First-principles data

A defect pair of an interstitial hydrogen atom and magnesium on the aluminum site (Hᵢ–Mg_Al) in wurtzite AlN (P6₃mc) (spin magnetic moments of 1 and 0 μB in charge states -1 and -2, respectively) was studied in DD-r²SCAN (remark: one charge is never the lowest (negative U); the pair isn't bound at some charges; such values missed their lab check), where its photon energy of vertical emission on electron capture at charge -1, if radiative equals 1.62 eV, its E_abs for electron photoemission to the conduction band from q = -2 (vertical) equals 4.58 eV, its vertical transition energy for radiative hole capture, initial charge state -2 equals 2.07 eV and its vertical valence-band-to-defect transition energy, initial charge -1 equals 5.03 eV.